{"compound": "(101̄0) VMoN₂ surface", "space_group": "P6₃/mmc, hexagonal", "system": "t_film = 7.3 Å", "method": "DFT (LDA)", "N(E) within ~0.2 eV of EF [states/eV per atom]": 0.486}